DFT results

(211) Heusler Pd<sub>2</sub>MnSb surface
functional: DFT (r2SCAN)
surface energy: 1.02 J/m²

(001) VFe<sub>2</sub>Co<sub>3</sub>Pd<sub>6</sub> surface (space group P4/mmm, #123)
functional: DFT (r2SCAN)
surface energy: 1.68 J/m²